Formula; Symmetry; System; Theory; Remark; Result
TlHf₂C MAX phase(101̄0) slab; -; 14.3 Å film; HSE06 hybrid DFT; -; work function 3.61 eV
Ca4Zn4As3PH4; Cm; -; PET-OMat-S (machine-learned potential); -; formation energy -0.68 eV/atom
β-Nb₂C; -; Zr incorporated on the Nb sublattice (Zr(Nb)), 1 in 18; HSE06 hybrid DFT; -; substitution energy 0.30 eV
ZrHfAsP(112̄0) slab; P3̄m1, no. 164; 9.2 Å film; vdW-DF3-opt2; -; work function 4.22 eV
MgRb₂Cl₂I₂; I4/mmm, no. 139; -; HISS+SOC; -; theoretical smallest direct gap 4.812 eV
NaAuI4O12; P1; Zr substituting for I (site 2 of 4), 1 in 8; vdW-DF2; -; "net spin moment of the cell 1 μB; largest spin moment on one atom 0.243 μB"
NiRe2O8; P-3m1; sheet, 1 layer; vdW-DF2; -; ionization energy 7.81 eV
SrLa2Mg3Pd6Hg3; F222; -; HSE06 hybrid DFT; -; theoretical band gap 0.00 eV
La2PdAl2; C2/m; (001) surface, 9.2 Å film; rev-vdW-DF2; -; theoretical band gap 0.00 eV
PtFeTi₂Sb₂; I4̄2d, no. 122; -; BEEF-vdW; doubtful; mean electron effective mass 0.66 m_e
SnPb₄SSe₄; C2/m, no. 12; -; optB88-vdW; doubtful; mean electron effective mass 0.12 m_e
Pt₂La₃Ge₄(010) slab; C2/m, no. 12; 8.7 Å film; HSE12s; doubtful: it includes the strain energy of another functional's geometry; surface energy 1.24 J/m2
V₂NbTa₃C₃; Cm, no. 8; -; r2SCAN meta-GGA; -; "lattice constant a 10.93 Å; lattice constant b 3.060 Å; lattice constant c 7.181 Å"
CrMn2Al; P4/mmm; (110) surface, 4.0 Å film; PET-OMat-S (machine-learned potential); -; surface energy 2.04 J/m2
Mo₄W₂Ta₂Ti(001) slab; C2/m, no. 12; 13.4 Å film; HSE06 hybrid DFT; -; theoretical band gap 0.00 eV
W₂B₃; Imm2, no. 44; -; r2SCAN+SOC; -; density of states within about 0.2 eV of the Fermi level 0.251 states/eV per atom
NiTeO₂; R3̄m, no. 166; N incorporated on the O sublattice (N(O)), 1 in 16; r2SCAN meta-GGA; -; "density of states within about 0.4 eV of the Fermi level 0.280 states/eV per atom; spin polarisation near the Fermi level -22.47 %; largest spin moment on one atom 1.635 μB"
Al₂In₃P₃Sb₂(112̄0) slab; R3m, no. 160; 6.3 Å film; HSE06 hybrid DFT; -; theoretical band gap 0.94 eV
HfBa₆O₈; Fm3̄m, no. 225; neutral native Ba interstitial (Baᵢ), 30-atom cell, from the pure elements; MS1; doubtful: it includes the strain energy of another functional's geometry; formation energy 1.64 eV
Zr5Ru4Ni; P4/mmm; (110) surface, 6.8 Å film; DFT-LDA; -; theoretical band gap 0.00 eV
AgF3; Im-3; neutral O interstitial, 32-atom cell, F-rich; SevenNet-l3i5 (machine-learned potential); doubtful; formation energy 1.44 eV
Sn₄CuNiCa₂(010) slab; Amm2, no. 38; 10.9 Å film; BEEF-vdW; doubtful: it includes the strain energy of another functional's geometry; surface energy 0.64 J/m2
LaZrSbO6; P312; (11-20) surface, 5.4 Å film; HSE12s; -; electron affinity 3.27 eV
RuLaBa₂S₃O₃; Fmm2, no. 42; -; HISS; -; theoretical band gap 1.13 eV